The Mg$_{Al}$-H$_{i}$ associate in alpha-Al$_2$O$_3$ (charge -1, spin 1/2, about C3 symmetry, nucleus: Al with 6 O at 1.88 to 1.97 Å and 1 H at 1.91 Å, 1.91 Å from the atom with the most spin) was studied in DD-PBE0 on HSE06 geometries (remark: this charge is never the stable one), where its ²⁷Al nuclear quadrupole coupling constant (NQCC) equals 0.99 MHz and its net spin within the atom's Voronoi cell equals 0.003 electrons.
The C$_{N}$-V$_{N}$ associate in wurtzite AlN (P6$_3$mc) (charge +3, spin 1/2, about Cs symmetry, nucleus: Al with 2 N at 1.80 Å and 1 C at 1.89 Å, 1.89 Å from the atom with the most spin) was studied in HSE06 hybrid DFT, where its ²⁷Al nuclear quadrupole coupling constant (NQCC) equals 32.4 MHz, its asymmetry of the EFG tensor equals 0.06, its net spin within the atom's Voronoi cell equals -0.004 electrons, its N$_s$↑ − N$_s$↓ in the atom's PAW sphere equals -0.005 electrons, its PAW-sphere p spin population of the atom equals -0.006 electrons and its d-orbital spin population in the atom's PAW sphere equals 0.007 electrons.